Calculated properties

| Compound | Theory | Remark | E$_{TS}$ − E$_{IS}$, with the reactants adsorbed separately as the initial state [eV] |
|---|---|---|---|
| reaction MoH2Cp2* + H* → MoHCp2* + H2* on Si-terminated hexagonal MoSi2(10-11) | r²SCAN+rVV10//rev-vdW-DF2 | the same calculation in rev-vdW-DF2 missed its lab check | 0.89 |
| surface reaction CCHCCHCHO* + O* ⟶ CCHCCHCO* + OH* on the Ru(0001) slab | r²SCAN+rVV10//rev-vdW-DF2 | the same calculation in rev-vdW-DF2 missed its lab check | 1.64 |
| *Al(CH$_3$CH(CH$_2$)CH$_3$)2 + *ScCl$_3$ → *Al(CH$_3$CH(CH$_2$)CH$_3$)2Cl + *ScCl$_2$ step over the Al–Sc-terminated Al$_3$Sc (111) facet | r²SCAN+rVV10//rev-vdW-DF2 | the same calculation in rev-vdW-DF2 missed its lab check | 1.14 |
| reaction of adsorbed cyclo[C(CHC)CCHCHCH] with adsorbed O to adsorbed cyclo[C(CHC)CCCHCH] and OH on Ir(111) | rev-vdW-DF2 | this method missed its lab check | 1.55 |